DFT results

DFT (PBEsol) gives AgInCuSn (Pm, monoclinic) ((001) biaxial strain, ε = -1.2%) a lattice constant a of 5.375 Å, a b-axis length of 4.145 Å, a lattice parameter c of 6.825 Å, a ρ of 8.845 g/cm³, an average nearest-neighbor distance of 2.686 Å and a shortest bond length from In to its first coordination sphere of 2.706 Å. r2SCAN meta-GGA predicts that a nanosheet of In6Se5S (uniaxial strain of +2% parallel to the shortest primitive vector) has a lattice constant a of 4.092 Å, a b-axis length of 20.70 Å, an average nearest-neighbor distance of 2.621 Å, a thickness excluding van der Waals radii of 5.343 Å, a shortest bond length from In to its first coordination sphere of 2.536 Å and a longest In–neighbour distance in the first coordination sphere of 2.800 Å.